DFT results

We ran r²SCAN+rVV10 on Ag2Cs2S4U (#12) and found that its net spin moment is 0.22 μB/atom.
We ran r²SCAN+U+rVV10 on Br6MgTiTl (#9) and found that its net spin moment is 0.11 μB/atom.
When BaF4ORh (#57) is calculated with r²SCAN, the net spin moment is 0.14 μB/atom.
When MnRh4Sc3 (#166) is calculated with r²SCAN, the net spin moment is 0.57 μB/atom.